DFT results

Q: What does TASK on r2SCAN geometries give for InGaZnO4 (R3m) with Ti on 6.25% of the Ga sites (7.7×10²⁰ cm⁻³) (crystal with Ga and Zn in separate layers, periodic array of neutral dopants, at the undoped r2SCAN lattice, no spin-orbit coupling) (remark: not checked against measurements; dopant states pin the Fermi level, so the carrier count is an estimate)?
A: The mean energy of the third-lowest Ti d level in the conduction band (above the valence band edge) is 4.19 eV, the bottom of the third-lowest Ti d level in the conduction band (above the valence band edge) is 3.97 eV, the top of the third-lowest Ti d level in the conduction band (above the valence band edge) is 4.41 eV, the filling of the third-lowest Ti d level in the conduction band is 0.0 % and the share on Ti of the third-lowest Ti d level in the conduction band is 63 %.

Task: estimate the r2SCAN meta-GGA result for Ti-substituted SnO<sub>2</sub> (P42/mnm, 3.12% of the Sn sublattice, dopant concentration 8.6×10²⁰ cm⁻³) (periodic array of neutral dopants, at the undoped r2SCAN lattice, no spin-orbit coupling) (remark: not checked against measurements).
Answer: mean energy of the third-lowest Ti d level in the conduction band (above the valence band edge) 5.30 eV, bottom of the third-lowest Ti d level in the conduction band (above the valence band edge) 5.13 eV, top of the third-lowest Ti d level in the conduction band (above the valence band edge) 5.42 eV, filling of the third-lowest Ti d level in the conduction band 0.0 % and share on Ti of the third-lowest Ti d level in the conduction band 37 %